Computed values

compound, symmetry, case, theory, remark, result, observed
orthorhombic CaPdSn2, Cmcm, -, r2SCAN meta-GGA, -, enthalpy of formation -0.69 eV/atom, -
monoclinic PdZrMoSe6, Cm, "neutral boron interstitial, 27-atom cell, chemical potentials of the pure elements", r2SCAN+rVV10, -, formation enthalpy 1.40 eV, -
orthorhombic Ga3NAsSb, Imm2, "(100)-oriented surface, 7.5-Å-thick slab", DFT (PBEsol), -, work function Φ 4.51 eV, -
monoclinic Hf3Nb3TiC7, Cm, "neutral carbon vacancy (site 4 of 7), 42-atom cell, chemical potentials of the pure elements", r2SCAN+SOC, doubtful: it includes the strain energy of another functional's geometry, formation enthalpy 0.91 eV, -
tetragonal NiGa5, I4/mcm, "nickel-site gold, 1-in-4 replacement", HSE06 hybrid DFT, doubtful, ΔE_sub 0.85 eV, -
Sc2CrF8, C2/m, "(110) surface, 15.3 Å film", DFT (PBEsol), -, largest single-site spin moment (m_max) 3.185 Bohr magnetons, -
stannite Cu2CdGeTe4, -, "copper-site rhenium, 1-in-8 replacement", TM, -, computed electronic gap between occupied and empty levels 0.000 eV, -
zinc-blende AlP, -, -, DD-r2SCANH, -, computed widest band gap in the vicinity of the Fermi level 2.639 eV; computed electronic gap between occupied and empty levels 2.639 eV, "band gap 2.5 eV (sphalerite, 298 K)"